Formula & Space group & System & observed & Functional & Calculated band-gap energy [eV] \\
\hline
CaPtSi₂ & P6₃/mmc, no. 194 & lattice parameters set to CaNiSi₂ values & - & r2SCAN+rVV10 & 0.00 \\
CdSnF6 & Fm-3m & at 16 GPa & - & HISS & 7.24 \\
NaPd₂ & Fd3̄m, no. 227 & - & - & HSE06 & 0.00 \\
Sr3CaBr8 & I4/mmm & +3% uniaxial strain along [001], other dimensions held & - & evGW0@PBEsol & 5.87 \\
scheelite-type yttrium orthovanadate & I4₁/a, no. 88 & (100)-plane biaxial strain: -3%, cell clamped out of plane & unstrained YVO4 (I41/amd): band gap 3.7 eV (host lattice of activated phosphor) & HSE06 & 4.41 \\
GaAl₂BN₄ & I4̄2m, no. 121 & -3% (001) biaxial strain & - & vdW-DF-C09 & 3.31 \\
ZrFe₄Au & F4̄3m, no. 216 & - & - & HSE06 & 0.00 \\
CaCdAl₈O₁₄ & C2, no. 5 & - & - & HSE06 & 5.17 \\
Mg₃GeS₄ & I4̄2m, no. 121 & lattice parameters set to Mg₃GeSe₄ values & - & HSE06 & 2.43 \\
BaPbHf₂O₆ & Imm2, no. 44 & - & - & HSE06 & 4.86 \\
HgZn3Te4 & P-43m & - & - & r²SCAN & 1.09 \\
RbKHgSe & I4̄m2, no. 119 & - & - & PBEsol+D3(BJ) & 1.97 \\
ordered In₀.₅Al₀.₅Sb & I4̄2d, no. 122 & - & - & HSE06 & 1.21 \\
YAuSO & Cm, no. 8 & - & - & HISS+SOC & 2.93 \\
Sn5SSe3Te & I4mm & on the lattice of Pb5SSe3Te & - & r²SCAN & 0.39 \\
Ta₃Pb & P4/mmm, no. 123 & - & Ta3Pb (Pm-3n): band gap 0 eV (a metal, no gap) & GAM & 0.00 \\
ScIn₃GaN₅ & R3m, no. 160 & -1.5% (0001) biaxial strain & - & HSE06 & 1.47 \\
Ag₂TeI₄ & I4/m, no. 87 & +1.6% (100) biaxial strain & - & r2SCAN+D3(BJ)-ATM & 1.70 \\
AlBN₂ & Pc, no. 7 & +1.5% uniaxial deformation along [001], cell otherwise fixed & - & rev-vdW-DF2 & 2.65 \\
MnGaGe & P4/nmm, no. 129 & -2.4% [100] uniaxial strain & - & AM05 & 0.00 \\
InAu₂AsS₄ & P1, no. 1 & - & - & LDA & 1.03 \\
Pd₅AuCu₂ & I4/mmm, no. 139 & - & - & HSE12s & 0.00 \\
ordered PtSe₁.₅Te₀.₅ & P3m1, no. 156 & +2% uniaxial deformation along [11̄00], cell otherwise fixed & - & optB88-vdW & 0.00 \\
BeCd₂Zn₂Te₅ & Imm2, no. 44 & - & - & HISS & 2.43 \\